First-principles data

Calculations on lanthanum yttrium copper sulfide (LaYCu6S8) in Cm with r2SCAN yield a calculated E_gap of 0.00 eV.
Calculations on SbSeCl9 in C2/m with r2SCAN+D4 yield a calculated E_gap of 2.00 eV.
Calculations on LuOCl in R-3m with HSE06 yield a calculated E_gap of 6.08 eV.
With r2SCAN+rVV10, we obtain for TiMn4Cu2Sn in Amm2 a calculated E_gap of 0.00 eV.
Calculations on cesium silver mercury chloride (Cs2AgHgCl6) in P4_2/mnm with r2SCAN+rVV10 yield a calculated E_gap of 0.00 eV.
With DD-RSH-CAM with spin-orbit coupling, we obtain for Rb2SbBrCl4 in P1 a calculated E_gap of 5.55 eV.
With HSE06, we obtain for LuOF in P2_1/c a calculated E_gap of 6.48 eV.
Calculations on BaP2N4 in Imm2 with HSE06 yield a calculated E_gap of 5.07 eV.
Calculations on BaMg5Sb4 in Pmmn with r2SCAN+rVV10 yield a calculated E_gap of 0.83 eV.
Calculations on intermetallic Li13Pd3 in P4/m with r2SCAN yield a calculated E_gap of 0.00 eV.
With HSE06, we obtain for LiAlSiO4 in Pc a calculated E_gap of 6.93 eV.
With DD-RSH-CAM with spin-orbit coupling, we obtain for ordered ZnTe0.75S0.25 in I-42m a calculated E_gap of 2.46 eV.
Calculations on BaAl4Te7 in Pmn21 with HSE06 with spin-orbit coupling yield a calculated E_gap of 2.01 eV.
Calculations on cesium bismuth hydride (Cs4BiH) in Cmc2_1 with DD-r2SCANH with spin-orbit coupling yield a calculated E_gap of 1.17 eV.
Calculations on zircon ThGeO4 with HSE06 yield a calculated E_gap of 5.82 eV.
Calculations on ordered Mg0.5Zn0.5S in Pna2_1 with HSE06 yield a calculated E_gap of 4.03 eV.
Calculations on HfSr2GeO6 in I4/m with HSE06 yield a calculated E_gap of 6.36 eV.
With HSE06, we obtain for AgBrF4 in I4/mcm a calculated E_gap of 3.32 eV.
Calculations on BaLiPO4 in P31c with HSE06 yield a calculated E_gap of 6.37 eV.
Calculations on pyrite-type PtP2 with HSE06 yield a calculated E_gap of 1.74 eV.
Calculations on BiLi4S2Br3 in P3m1 with HSE06 yield a calculated E_gap of 2.22 eV.
With PBE, we obtain for ScNbNi2Si2 in Pmc21 (no spin) a calculated E_gap of 0.00 eV.
Calculations on scandium chromium carbide (ScCrC2) in P6_3/mmc (ISPIN = 1) with r2SCAN yield a calculated E_gap of 0.00 eV.
Calculations on sodium lanthanum sulfide (NaLaS2) in P6_3mc with DD-r2SCANH with spin-orbit coupling yield a calculated E_gap of 4.17 eV.